Simulation summary

1. missing oxygen atom near the interface of o-Hf0.5Zr0.5O2(100) on a-Al2O3, 0.7 Å into the amorphous Al2O3 from interface 1, total charge +2, reaction: H in the O vacancy + H on a nearby anion → the vacancy + H2: r2SCAN (remark: one path at one site in one model; the reactants have a lower arrangement; only H's modes are counted; not checked against measurements) zero-point correction to the forward barrier (with hydrogen) -0.120 eV, zero-point correction to the forward barrier (with deuterium) -0.085 eV, zero-point correction to the reverse barrier (with hydrogen) -0.028 eV, zero-point correction to the reverse barrier (with deuterium) -0.020 eV, zero-point correction to the reaction energy (with hydrogen) -0.092 eV, zero-point correction to the reaction energy (with deuterium) -0.065 eV
2. threefold-coordinated As with a dangling bond (bonded to one Al, one Ga and one In) near the interface of Al<sub>2</sub>O<sub>3</sub> on As-terminated (001) In<sub>0.5</sub>Ga<sub>0.5</sub>As, 1.0 Å into the In0.5Ga0.5As from interface 2, the lower As-terminated (001) face of In0.5Ga0.5As against Al2O3, total charge 0, reaction: As-H + H2O → As-OH + H2: r2SCAN (remark: one path at one site in one model; an end point may not be fully relaxed; the end is hardly a minimum; more than one step, with one saddle converged; the path dips below its start; only H's modes are counted, with one too many at the saddle; not checked against measurements) zero-point correction to the forward barrier (with hydrogen) -0.096 eV, zero-point correction to the forward barrier (with deuterium) -0.068 eV, zero-point correction to the reverse barrier (with hydrogen) 0.006 eV, zero-point correction to the reverse barrier (with deuterium) 0.004 eV, zero-point correction to the reaction energy (with hydrogen) -0.102 eV, zero-point correction to the reaction energy (with deuterium) -0.072 eV
3. V_O defect in the interface region of a-Al2O3 on a-InGaZn4O7, 2.2 Å into the amorphous InGaZn4O7 from interface 1, total charge 0, reaction: the O vacancy + H2 → 2 H on its cations: r2SCAN (remark: one path at one site in one model; only H's modes are counted, with one too many at the saddle; not checked against measurements) zero-point correction to the forward barrier (with hydrogen) 0.036 eV, zero-point correction to the forward barrier (with deuterium) 0.025 eV, zero-point correction to the reverse barrier (with hydrogen) 0.001 eV, zero-point correction to the reverse barrier (with deuterium) 0.001 eV, zero-point correction to the reaction energy (with hydrogen) 0.035 eV, zero-point correction to the reaction energy (with deuterium) 0.025 eV
4. V_O defect in the interface region of a-Al2O3 on a-InGaZnO4, 5.1 Å into the amorphous Al2O3 from interface 1, total charge +2, reaction: H in the O vacancy + H on a nearby anion → the vacancy + H2: r2SCAN (remark: one path at one site in one model; only H's modes are counted; not checked against measurements) zero-point correction to the forward barrier (with hydrogen) -0.124 eV, zero-point correction to the forward barrier (with deuterium) -0.088 eV, zero-point correction to the reverse barrier (with hydrogen) -0.028 eV, zero-point correction to the reverse barrier (with deuterium) -0.020 eV, zero-point correction to the reaction energy (with hydrogen) -0.097 eV, zero-point correction to the reaction energy (with deuterium) -0.069 eV
5. unsaturated bond on a Si atom bonded to three other Si atoms, close to the interface of Al2O3 on Si(001), 0.9 Å into the Si from interface 1, the upper (001) face of Si against Al2O3, total charge 0, reaction: Si-H + H′2 → Si-H′ + HH′: r2SCAN (remark: one path at one site in one model; more than one step, with one saddle converged; only H's modes are counted; the same calculation in HSE06 missed its lab check) zero-point correction to the forward barrier (with hydrogen) -0.061 eV, zero-point correction to the forward barrier (with deuterium) -0.043 eV, zero-point correction to the reverse barrier (with hydrogen) -0.060 eV, zero-point correction to the reverse barrier (with deuterium) -0.043 eV, zero-point correction to the reaction energy (with hydrogen) 0.000 eV, zero-point correction to the reaction energy (with deuterium) 0.000 eV
6. O vacancy in the near-interface region of SiO2 on polar-face 4H-SiC, 0.9 Å into the amorphous SiO2 from interface 1, the Si face, (0001), of 4H-SiC against SiO2, total charge +1, reaction: Si-H-Si → Si-Si + H on a nearby anion: r2SCAN (remark: one path at one site in one model; the products have a lower arrangement; only H's modes are counted; not checked against measurements) zero-point correction to the forward barrier (with hydrogen) -0.073 eV, zero-point correction to the forward barrier (with deuterium) -0.052 eV, zero-point correction to the reverse barrier (with hydrogen) -0.138 eV, zero-point correction to the reverse barrier (with deuterium) -0.098 eV, zero-point correction to the reaction energy (with hydrogen) 0.065 eV, zero-point correction to the reaction energy (with deuterium) 0.046 eV
7. a regular O atom near the interface of amorphous HfO2 on amorphous In3GaZn2O8, 1.2 Å into the amorphous HfO2 from interface 2, total charge +1, reaction: O-H → H on another O, sought towards the channel's middle: r2SCAN (remark: one path at one site in one model; only H's modes are counted; not checked against measurements) zero-point correction to the forward barrier (with hydrogen) -0.144 eV, zero-point correction to the forward barrier (with deuterium) -0.102 eV, zero-point correction to the reverse barrier (with hydrogen) -0.134 eV, zero-point correction to the reverse barrier (with deuterium) -0.095 eV, zero-point correction to the reaction energy (with hydrogen) -0.010 eV, zero-point correction to the reaction energy (with deuterium) -0.007 eV
8. regular Si-Si bonding site near the interface of Si(001) with Si4O5N2, 0.1 Å into the amorphous Si4O5N2 from interface 2, total charge 0, reaction: among the atoms of Si-Si + H2O, a step that breaks Si-Si and O-H and forms Si-H, Si-O and Si-H: r2SCAN (remark: one path at one site in one model; a more direct path may be much lower; only H's modes are counted; not checked against measurements) zero-point correction to the forward barrier (with hydrogen) -0.191 eV, zero-point correction to the forward barrier (with deuterium) -0.135 eV, zero-point correction to the reverse barrier (with hydrogen) -0.116 eV, zero-point correction to the reverse barrier (with deuterium) -0.082 eV, zero-point correction to the reaction energy (with hydrogen) -0.074 eV, zero-point correction to the reaction energy (with deuterium) -0.053 eV
9. threefold-coordinated Si atom with one dangling bond and three N neighbours, near the interface between Si3N4 and the polar faces of GaN, 5.1 Å into the amorphous Si3N4 from interface 2, the N face, (000-1), of GaN against Si3N4, total charge 0, reaction: Si• + HF → Si-F + H: r2SCAN (remark: one path at one site in one model; the start was held apart, and is no minimum; a higher saddle may be missing; more than one step, with one saddle converged; the path dips below its start; only H's modes are counted; not checked against measurements) zero-point correction to the forward barrier (with hydrogen) -0.159 eV, zero-point correction to the forward barrier (with deuterium) -0.112 eV, zero-point correction to the reverse barrier (with hydrogen) 0.004 eV, zero-point correction to the reverse barrier (with deuterium) 0.003 eV, zero-point correction to the reaction energy (with hydrogen) -0.163 eV, zero-point correction to the reaction energy (with deuterium) -0.115 eV
10. regular Si-Si bonding site near the interface of Si(001) with SiO2, 0.2 Å into the amorphous SiO2 from interface 2, total charge 0, reaction: Si-Si + NH3 → Si-NH2 + H-Si: r2SCAN (remark: one path at one site in one model; the bonds that change differ from those named; only H's modes are counted; not checked against measurements) zero-point correction to the forward barrier (with hydrogen) -0.190 eV, zero-point correction to the forward barrier (with deuterium) -0.134 eV, zero-point correction to the reverse barrier (with hydrogen) -0.067 eV, zero-point correction to the reverse barrier (with deuterium) -0.048 eV, zero-point correction to the reaction energy (with hydrogen) -0.122 eV, zero-point correction to the reaction energy (with deuterium) -0.086 eV
11. SiO2/Si0.75Ge0.25(110) interface with the Si0.75Ge0.25 strained to Si, Si dangling bond (backed by three Si, a centre of the Pb family) near the interface, 0.7 Å into the Si0.75Ge0.25 from interface 2, total charge +1, reaction: Si-H + H in a bond of the channel → bare Si + H2: r2SCAN (remark: one path at one site in one model; the H2 is bound to the site; only H's modes are counted; the same calculation in HSE06 missed its lab check) zero-point correction to the forward barrier (with hydrogen) -0.083 eV, zero-point correction to the forward barrier (with deuterium) -0.058 eV, zero-point correction to the reverse barrier (with hydrogen) -0.054 eV, zero-point correction to the reverse barrier (with deuterium) -0.038 eV, zero-point correction to the reaction energy (with hydrogen) -0.029 eV, zero-point correction to the reaction energy (with deuterium) -0.020 eV
12. an O vacancy near the interface of amorphous La2O3 on amorphous SiO2, 3.1 Å into the amorphous La2O3 from interface 1, total charge +1, reaction: H in the O vacancy → the vacancy + H on a nearby anion: r2SCAN (remark: one path at one site in one model; a lower spin state wasn't relaxed; only H's modes are counted; not checked against measurements) zero-point correction to the forward barrier (with hydrogen) -0.022 eV, zero-point correction to the forward barrier (with deuterium) -0.016 eV, zero-point correction to the reverse barrier (with hydrogen) -0.132 eV, zero-point correction to the reverse barrier (with deuterium) -0.093 eV, zero-point correction to the reaction energy (with hydrogen) 0.110 eV, zero-point correction to the reaction energy (with deuterium) 0.078 eV
13. an O vacancy near the interface of HfO2/SiO2 on Si(001), 0.1 Å into the amorphous HfO2 from interface 2, the first interface of SiO2 with HfO2, total charge 0, reaction: the O vacancy + H2 → 2 H on its cations: r2SCAN (remark: one path at one site in one model; only H's modes are counted; not checked against measurements) zero-point correction to the forward barrier (with hydrogen) -0.070 eV, zero-point correction to the forward barrier (with deuterium) -0.049 eV, zero-point correction to the reverse barrier (with hydrogen) -0.071 eV, zero-point correction to the reverse barrier (with deuterium) -0.050 eV, zero-point correction to the reaction energy (with hydrogen) 0.001 eV, zero-point correction to the reaction energy (with deuterium) 0.001 eV
14. oxygen vacancy near the GeO2/Ge(001) interface, 1.9 Å into the amorphous GeO2 from interface 1, total charge 0, reaction: Ge-Ge + H2 → Ge-H + H-Ge: r2SCAN (remark: one path at one site in one model; only H's modes are counted; not checked against measurements) zero-point correction to the forward barrier (with hydrogen) -0.037 eV, zero-point correction to the forward barrier (with deuterium) -0.026 eV, zero-point correction to the reverse barrier (with hydrogen) -0.097 eV, zero-point correction to the reverse barrier (with deuterium) -0.069 eV, zero-point correction to the reaction energy (with hydrogen) 0.060 eV, zero-point correction to the reaction energy (with deuterium) 0.042 eV
15. (001) silicon with a Si2N2O overlayer, Si dangling bond (backed by three Si, a centre of the Pb family) near the interface, 0.8 Å into the Si from interface 1, total charge 0, reaction: Si-H → H in one of that atom's back bonds: r2SCAN (remark: one path at one site in one model; the products have a lower arrangement; only H's modes are counted, with one too many at the saddle; the same calculation in HSE06 missed its lab check) zero-point correction to the forward barrier (with hydrogen) -0.047 eV, zero-point correction to the forward barrier (with deuterium) -0.033 eV, zero-point correction to the reverse barrier (with hydrogen) -0.003 eV, zero-point correction to the reverse barrier (with deuterium) -0.002 eV, zero-point correction to the reaction energy (with hydrogen) -0.043 eV, zero-point correction to the reaction energy (with deuterium) -0.031 eV
16. regular In–O bond near the a-SiO2/a-InGaZnO4 interface (model 2), 0.2 Å into the amorphous SiO2 from interface 2, total charge 0, reaction: In-O + H2O → In-OH + H-O: r2SCAN (remark: one path at one site in one model; the bonds that change differ from those named; the reactants have a lower arrangement; only H's modes are counted, with one too many at the saddle; not checked against measurements) zero-point correction to the forward barrier (with hydrogen) -0.019 eV, zero-point correction to the forward barrier (with deuterium) -0.014 eV, zero-point correction to the reverse barrier (with hydrogen) -0.026 eV, zero-point correction to the reverse barrier (with deuterium) -0.018 eV, zero-point correction to the reaction energy (with hydrogen) 0.006 eV, zero-point correction to the reaction energy (with deuterium) 0.005 eV
17. oxygen vacancy near the Al2O3/GaN(0001) interface, 2.7 Å into the amorphous Al2O3 from interface 1, the Ga face, (0001), of GaN against Al2O3, total charge +1, reaction: H in the O vacancy → the vacancy + H on a nearby anion: r2SCAN (remark: one path at one site in one model; only H's modes are counted; not checked against measurements) zero-point correction to the forward barrier (with hydrogen) -0.092 eV, zero-point correction to the forward barrier (with deuterium) -0.065 eV, zero-point correction to the reverse barrier (with hydrogen) -0.167 eV, zero-point correction to the reverse barrier (with deuterium) -0.118 eV, zero-point correction to the reaction energy (with hydrogen) 0.076 eV, zero-point correction to the reaction energy (with deuterium) 0.054 eV
18. Ga dangling bond back-bonded to three N atoms near the Al2O3/Al0.25Ga0.75N(0001) interface, 0.9 Å into the Al0.25Ga0.75N from interface 1, the Ga face, (0001), of Al0.25Ga0.75N against Al2O3, total charge 0, reaction: Ga• + NH3 → Ga-NH2 + H: r2SCAN (remark: one path at one site in one model; the released atom ends up bonded, not free; only H's modes are counted, with one too many at the saddle; not checked against measurements) zero-point correction to the forward barrier (with hydrogen) -0.226 eV, zero-point correction to the forward barrier (with deuterium) -0.160 eV, zero-point correction to the reverse barrier (with hydrogen) -0.002 eV, zero-point correction to the reverse barrier (with deuterium) -0.002 eV, zero-point correction to the reaction energy (with hydrogen) -0.224 eV, zero-point correction to the reaction energy (with deuterium) -0.158 eV
19. V_O defect in the interface region of a-HfO2 on a-InGaZnO4, 5.7 Å into the amorphous HfO2 from interface 1, total charge +1, reaction: H in the O vacancy → the vacancy + H on a nearby anion: r2SCAN (remark: one path at one site in one model; an end point may not be fully relaxed; may include a change elsewhere in the stack; only H's modes are counted; not checked against measurements) zero-point correction to the forward barrier (with hydrogen) -0.076 eV, zero-point correction to the forward barrier (with deuterium) -0.054 eV, zero-point correction to the reverse barrier (with hydrogen) -0.193 eV, zero-point correction to the reverse barrier (with deuterium) -0.137 eV, zero-point correction to the reaction energy (with hydrogen) 0.118 eV, zero-point correction to the reaction energy (with deuterium) 0.083 eV
20. regular Hf-O bond near the interface of monoclinic HfO2(001) on amorphous SiO2, 0.3 Å into the monoclinic HfO2 from interface 1, total charge 0, reaction: Hf-O + H2O → Hf-OH + H-O: r2SCAN (remark: one path at one site in one model; only H's modes are counted; not checked against measurements) zero-point correction to the forward barrier (with hydrogen) -0.156 eV, zero-point correction to the forward barrier (with deuterium) -0.110 eV, zero-point correction to the reverse barrier (with hydrogen) -0.136 eV, zero-point correction to the reverse barrier (with deuterium) -0.096 eV, zero-point correction to the reaction energy (with hydrogen) -0.020 eV, zero-point correction to the reaction energy (with deuterium) -0.014 eV
21. V_O defect in the interface region of a-HfO2 on a-Al2O3, 0.9 Å into the amorphous HfO2 from interface 1, total charge 0, reaction: among the atoms of the O vacancy + H2, a step that breaks Hf-H, Hf-H and Al-H and forms Hf-H, Hf-H and Al-H: r2SCAN (remark: one path at one site in one model; a more direct path may be much lower; only H's modes are counted; not checked against measurements) zero-point correction to the forward barrier (with hydrogen) 0.034 eV, zero-point correction to the forward barrier (with deuterium) 0.024 eV, zero-point correction to the reverse barrier (with hydrogen) 0.034 eV, zero-point correction to the reverse barrier (with deuterium) 0.024 eV, zero-point correction to the reaction energy (with hydrogen) 0.000 eV, zero-point correction to the reaction energy (with deuterium) 0.000 eV
22. nitrogen vacancy near the SiO2/GaN(1-100) interface, 3.3 Å into the GaN from interface 1, total charge +2, reaction: H in the N vacancy → the vacancy + H on a nearby anion: r2SCAN (remark: one path at one site in one model; only H's modes are counted; not checked against measurements) zero-point correction to the forward barrier (with hydrogen) -0.036 eV, zero-point correction to the forward barrier (with deuterium) -0.026 eV, zero-point correction to the reverse barrier (with hydrogen) -0.187 eV, zero-point correction to the reverse barrier (with deuterium) -0.132 eV, zero-point correction to the reaction energy (with hydrogen) 0.151 eV, zero-point correction to the reaction energy (with deuterium) 0.107 eV
23. C dangling bond back-bonded to three Si atoms near the Al2O3/4H-SiC(0001) interface, 1.0 Å into the 4H-SiC from interface 2, the C face, (000-1), of 4H-SiC against Al2O3, total charge 0, reaction: C-H → bare C + H in a nearby bond: r2SCAN (remark: one path at one site in one model; the products have a lower arrangement; only H's modes are counted; the same calculation in HSE06 missed its lab check) zero-point correction to the forward barrier (with hydrogen) -0.143 eV, zero-point correction to the forward barrier (with deuterium) -0.101 eV, zero-point correction to the reverse barrier (with hydrogen) -0.134 eV, zero-point correction to the reverse barrier (with deuterium) -0.095 eV, zero-point correction to the reaction energy (with hydrogen) -0.009 eV, zero-point correction to the reaction energy (with deuterium) -0.006 eV
24. twofold-coordinated N with a dangling bond (bonded to two Si) near Si3N4/Al0.25Ga0.75N interfaces on polar Al0.25Ga0.75N faces, 4.8 Å into the amorphous Si3N4 from interface 2, the N face, (000-1), of Al0.25Ga0.75N against Si3N4, total charge 0, reaction: N• + H2 → N-H + H: r2SCAN (remark: one path at one site in one model; only H's modes are counted; not checked against measurements) zero-point correction to the forward barrier (with hydrogen) -0.088 eV, zero-point correction to the forward barrier (with deuterium) -0.063 eV, zero-point correction to the reverse barrier (with hydrogen) -0.051 eV, zero-point correction to the reverse barrier (with deuterium) -0.036 eV, zero-point correction to the reaction energy (with hydrogen) -0.038 eV, zero-point correction to the reaction energy (with deuterium) -0.027 eV
25. Ge dangling-bond defect of the Ge_2O≡Ge type near the interface of SiO2 on Ge(001), 0.6 Å into the Ge from interface 1, total charge 0, reaction: Ge• + HF → Ge-F + H: r2SCAN (remark: one path at one site in one model; the released atom ends up bonded, not free; the reactants have a lower arrangement; only H's modes are counted; not checked against measurements) zero-point correction to the forward barrier (with hydrogen) -0.160 eV, zero-point correction to the forward barrier (with deuterium) -0.113 eV, zero-point correction to the reverse barrier (with hydrogen) -0.109 eV, zero-point correction to the reverse barrier (with deuterium) -0.077 eV, zero-point correction to the reaction energy (with hydrogen) -0.050 eV, zero-point correction to the reaction energy (with deuterium) -0.036 eV
26. an O vacancy near the interface of amorphous Al2O3 on β-Ga2O3(-201), 1.1 Å into the β-Ga2O3 from interface 1, total charge +1, reaction: H in the O vacancy → the vacancy + H on a nearby anion: r2SCAN (remark: one path at one site in one model; the products have a lower arrangement; only H's modes are counted; not checked against measurements) zero-point correction to the forward barrier (with hydrogen) -0.064 eV, zero-point correction to the forward barrier (with deuterium) -0.045 eV, zero-point correction to the reverse barrier (with hydrogen) -0.164 eV, zero-point correction to the reverse barrier (with deuterium) -0.116 eV, zero-point correction to the reaction energy (with hydrogen) 0.100 eV, zero-point correction to the reaction energy (with deuterium) 0.071 eV
27. a regular In-O bond near the interface of amorphous Al2O3 on bixbyite In2O3(001), 0.6 Å into the bixbyite In2O3 from interface 2, total charge 0, reaction: In-O + H2O → In-OH + H-O: r2SCAN (remark: one path at one site in one model; the reactants have a lower arrangement; only H's modes are counted, with one too many at the saddle; not checked against measurements) zero-point correction to the forward barrier (with hydrogen) -0.127 eV, zero-point correction to the forward barrier (with deuterium) -0.090 eV, zero-point correction to the reverse barrier (with hydrogen) -0.131 eV, zero-point correction to the reverse barrier (with deuterium) -0.092 eV, zero-point correction to the reaction energy (with hydrogen) 0.004 eV, zero-point correction to the reaction energy (with deuterium) 0.003 eV
28. oxygen atom at a regular site near the amorphous HfO2/amorphous InGaZn4O7 interface, 5.5 Å into the amorphous HfO2 from interface 2, total charge +1, reaction: among the atoms of O-H, a step that breaks O-H, O-Hf, Hf-H and Hf-O and forms Ga-O, O-Hf, O-Hf, Hf-O, Hf-O, Hf-O and O-H: r2SCAN (remark: one path at one site in one model; a more direct path may be much lower; only H's modes are counted, with one too many at the saddle; not checked against measurements) zero-point correction to the forward barrier (with hydrogen) 0.001 eV, zero-point correction to the forward barrier (with deuterium) 0.001 eV, zero-point correction to the reverse barrier (with hydrogen) 0.004 eV, zero-point correction to the reverse barrier (with deuterium) 0.003 eV, zero-point correction to the reaction energy (with hydrogen) -0.002 eV, zero-point correction to the reaction energy (with deuterium) -0.002 eV
29. an O vacancy near the interface of HfO2/SiO2 on Si0.75Ge0.25(001) strained to Si, 0.7 Å into the amorphous SiO2 from interface 1, the upper (001) face of Si0.75Ge0.25 against SiO2, total charge 0, reaction: Si-Si + H2 → Si-H + H-Si: r2SCAN (remark: one path at one site in one model; the reactants have a lower arrangement; only H's modes are counted; not checked against measurements) zero-point correction to the forward barrier (with hydrogen) -0.056 eV, zero-point correction to the forward barrier (with deuterium) -0.040 eV, zero-point correction to the reverse barrier (with hydrogen) -0.134 eV, zero-point correction to the reverse barrier (with deuterium) -0.095 eV, zero-point correction to the reaction energy (with hydrogen) 0.078 eV, zero-point correction to the reaction energy (with deuterium) 0.055 eV
30. oxygen atom at a regular site near the amorphous Al2O3/amorphous In3GaZn2O8 interface, 2.1 Å into the amorphous Al2O3 from interface 2, total charge +1, reaction: O-H → H on another O, sought towards the channel's middle: r2SCAN (remark: one path at one site in one model; only H's modes are counted; not checked against measurements) zero-point correction to the forward barrier (with hydrogen) -0.125 eV, zero-point correction to the forward barrier (with deuterium) -0.088 eV, zero-point correction to the reverse barrier (with hydrogen) -0.145 eV, zero-point correction to the reverse barrier (with deuterium) -0.102 eV, zero-point correction to the reaction energy (with hydrogen) 0.020 eV, zero-point correction to the reaction energy (with deuterium) 0.014 eV
31. an O vacancy near the interface of amorphous Al2O3 on amorphous InGa3Zn2O8, 2.3 Å into the amorphous InGa3Zn2O8 from interface 2, total charge +2, reaction: H in the O vacancy + H on a nearby anion → the vacancy + H2: r2SCAN (remark: one path at one site in one model; the H2 is bound to the site; the end is hardly a minimum; more than one step, with one saddle converged; the reactants have a lower arrangement; only H's modes are counted, with one too many at the saddle; not checked against measurements) zero-point correction to the forward barrier (with hydrogen) -0.096 eV, zero-point correction to the forward barrier (with deuterium) -0.068 eV, zero-point correction to the reverse barrier (with hydrogen) -0.002 eV, zero-point correction to the reverse barrier (with deuterium) -0.001 eV, zero-point correction to the reaction energy (with hydrogen) -0.094 eV, zero-point correction to the reaction energy (with deuterium) -0.067 eV
32. an N dangling bond (backed by two Al and one Ga) near the interface of SiO2 on the polar faces of Al0.25Ga0.75N, 0.8 Å into the Al0.25Ga0.75N from interface 2, the N face, (000-1), of Al0.25Ga0.75N against SiO2, total charge 0, reaction: N• + H2 → N-H + H: r2SCAN (remark: one path at one site in one model; only H's modes are counted; not checked against measurements) zero-point correction to the forward barrier (with hydrogen) -0.063 eV, zero-point correction to the forward barrier (with deuterium) -0.044 eV, zero-point correction to the reverse barrier (with hydrogen) -0.045 eV, zero-point correction to the reverse barrier (with deuterium) -0.032 eV, zero-point correction to the reaction energy (with hydrogen) -0.018 eV, zero-point correction to the reaction energy (with deuterium) -0.013 eV